Computed values

RhCl2 + NH2 dissociation channel of the isolated RhCl2(NH2) molecule; B2GP-PLYP-D3(BJ)//ωB97X-D3(BJ) (remark: not checked against measurements; a ground state's spin is unsure); bond dissociation energy at 0 K: 2.47 eV
gas-phase dissociation NHSiMe3 → (CH3)3SiN + H, parent molecule: trimethylsilylaminyl radical; CCSD(T)//ωB97X-D3(BJ) (remark: not checked against measurements); bond dissociation energy at 0 K: 4.08 eV
gas-phase dissociation SiMeBr3 → SiMeBr2 + Br; B2GP-PLYP-D3(BJ)//ωB97X-D3(BJ) (remark: not checked against measurements); bond dissociation energy at 0 K: 3.91 eV
gas-phase dissociation GeMe3(SiMe3) → GeMe2(SiMe3) + CH3; PBE0-D3(BJ)//ωB97X-D3(BJ) (remark: not checked against measurements); bond dissociation energy at 0 K: 3.18 eV
gas-phase dissociation BHMe2 → BMe2 + H; B2GP-PLYP-D3(BJ)//ωB97X-D3(BJ) (remark: not checked against measurements); bond dissociation energy at 0 K: 4.34 eV
gas-phase bond fission of BCl3 yielding BCl2 + Cl; CCSD(T)//ωB97X-D3(BJ) (remark: not checked against measurements); bond dissociation energy at 0 K: 5.04 eV
gas-phase bond fission of CH2(SiH3)2 yielding SiH3CHSiH3 + H, parent molecule: 1,3-disilapropane; PBE0-D3(BJ)//ωB97X-D3(BJ) (remark: not checked against measurements); bond dissociation energy at 0 K: 4.06 eV
gas-phase dissociation Sn(SiMe3)Cl3 → Sn(SiMe3)Cl2 + Cl; PBE0-D3(BJ)//ωB97X-D3(BJ) (remark: not checked against measurements); bond dissociation energy at 0 K: 3.67 eV